First-principles data

| compound | symmetry | system | theory | remark | result |
|---|---|---|---|---|---|
| trigonal ordered Hf0.5Zr0.5S0.25Se1.75 | No. 156 | under biaxial strain of +3% in the (0001) plane, other dimensions fixed | r²SCAN+rVV10 | - | ΔE vs. the undeformed cell 19.68 meV/atom; mean in-plane normal stress in the tension-positive convention 4.022 GPa |
| hexagonal Co5Al | No. 189 | +1% equibiaxial strain in (0001) | PET-OMat-S (machine-learned potential) | - | ΔE vs. the undeformed cell 2.562 meV/atom; mean in-plane normal stress in the tension-positive convention 3.574 GPa |
| rhombohedral Mg3Pb4S7 | No. 166 | +1.5% shear, axes [1-100] and [0001] | DFT (r2SCAN) | - | ΔE vs. the undeformed cell 0.755 meV/atom; shear stress 0.707 GPa |
| CSi5 | R32 | +1% biaxial strain in the (0001) plane | DFT (r2SCAN) | - | ΔE vs. the undeformed cell 3.109 meV/atom; mean in-plane normal stress in the tension-positive convention 3.037 GPa |
| trigonal Ga2Al4AsBi5 | No. 156 | -1% equibiaxial strain in (11-20) | DFT (r2SCAN) | - | ΔE vs. the undeformed cell 1.695 meV/atom; mean in-plane normal stress in the tension-positive convention -0.951 GPa |
| orthorhombic BaCu4Se3 | No. 63 | +3% equibiaxial strain in (100) | SevenNet-0 (machine-learned potential) | - | ΔE vs. the undeformed cell 8.163 meV/atom; mean in-plane normal stress in the tension-positive convention 2.126 GPa |
| cubic CsRbNaYCl6 | No. 216 | -1.6% equibiaxial strain in (001) | MACE-MPA-0 (machine-learned potential) | - | ΔE vs. the undeformed cell 2.371 meV/atom; mean in-plane normal stress in the tension-positive convention -0.776 GPa |
| orthorhombic ordered Sn0.4Ge0.3Si0.3 | No. 44 | -4.5% equibiaxial strain in (001) | PET-OMat-S (machine-learned potential) | - | ΔE vs. the undeformed cell 31.05 meV/atom; mean in-plane normal stress in the tension-positive convention -4.151 GPa |
| orthorhombic K2AgCl | No. 63 | +2.25% shear, axes [001] and [100] | DFT (PBEsol) | - | ΔE vs. the undeformed cell 0.589 meV/atom; shear stress 0.253 GPa |
| SC16 GaAs | Pa-3 | -1.5% uniaxial strain along [111] | rSCAN | - | ΔE vs. the undeformed cell 1.836 meV/atom; applied uniaxial stress (σ > 0 for tension) -1.849 GPa |
| rhombohedral MgCd6S7 | No. 160 | under biaxial strain of +1.5% in the (0001) plane, other dimensions fixed | PET-OMat-S (machine-learned potential) | - | ΔE vs. the undeformed cell 4.347 meV/atom; mean in-plane normal stress in the tension-positive convention 1.743 GPa |
| monoclinic ZnAl2SnN4 | No. 6 | +1% equibiaxial strain in (001) | DFT (PBEsol) | - | ΔE vs. the undeformed cell 2.227 meV/atom; mean in-plane normal stress in the tension-positive convention 3.331 GPa |
| pyrite platinum pernitride | - | [001] axis strained uniaxially by +0.5% | DFT (r2SCAN) | - | ΔE vs. the undeformed cell 0.532 meV/atom; applied uniaxial stress (σ > 0 for tension) 3.632 GPa |
| C40 CrSi2 | P6222 | -1% uniaxial strain along [0001] | DFT (r2SCAN) | - | ΔE vs. the undeformed cell 1.528 meV/atom; applied uniaxial stress (σ > 0 for tension) -4.247 GPa |
| AgAuCl4 | C2/m | +4.5% uniaxial strain along [001] | PET-OMAD-S+D3(BJ) (machine-learned potential) | - | ΔE vs. the undeformed cell 4.773 meV/atom; applied uniaxial stress (σ > 0 for tension) 1.349 GPa |
| Rb2LiAsF6 | Fm-3m | -2.4% uniaxial strain along [001] | DFT (PBEsol) | - | ΔE vs. the undeformed cell 0.934 meV/atom; applied uniaxial stress (σ > 0 for tension) -0.893 GPa |
| Sr3N2 | C2/m | +1.5% uniaxial strain along [100] | PET-OMat-S (machine-learned potential) | doubtful: it relaxed to a cell whose proportions differ from the given one's by over 8% | ΔE vs. the undeformed cell -0.443 meV/atom; applied uniaxial stress (σ > 0 for tension) -0.091 GPa |
| TiSSe | - | two-dimensional (2D) nanosheet, uniaxially strained in-plane by +4%, normal to a shortest lattice vector | DFT (LDA) | - | ΔE vs. the undeformed cell 11.72 meV/atom; σ_2D (uniaxial, tensile positive) 2.824 N/m |
| rhombohedral In5Ga2PSb6 | No. 160 | -1% equibiaxial strain in (0001) | DFT (r2SCAN) | - | ΔE vs. the undeformed cell 2.147 meV/atom; mean in-plane normal stress in the tension-positive convention -1.052 GPa |
| ilmenite-type zinc metastannate | - | [0001] axis strained uniaxially by -2% | rigid-ion Morse (force field) | - | ΔE vs. the undeformed cell 2.876 meV/atom; applied uniaxial stress (σ > 0 for tension) -4.135 GPa |
| rhombohedral GeSi12C | No. 160 | +0.5% equibiaxial strain in (0001) | MACE-MPA-0 (machine-learned potential) | - | ΔE vs. the undeformed cell 0.563 meV/atom; mean in-plane normal stress in the tension-positive convention 0.933 GPa |
| stannite-type Cu2HgGeS4 | - | +2% uniaxial deformation along [100], cell otherwise fixed | PBEsol+SOC | - | ΔE vs. the undeformed cell 2.498 meV/atom; applied uniaxial stress (σ > 0 for tension) 2.043 GPa |
| tetragonal ordered Sc2Si0.5Ge0.5O5 | No. 119 | +3% shear, axes [110] and [001] | PET-OMat-S+D3(BJ) (machine-learned potential) | - | ΔE vs. the undeformed cell 2.825 meV/atom; shear stress 2.359 GPa |
| orthorhombic Ba3Sr5Mg | No. 44 | under biaxial strain of +1.5% in the (010) plane, other dimensions fixed | PET-OMat-S (machine-learned potential) | - | ΔE vs. the undeformed cell 1.806 meV/atom; mean in-plane normal stress in the tension-positive convention 0.345 GPa |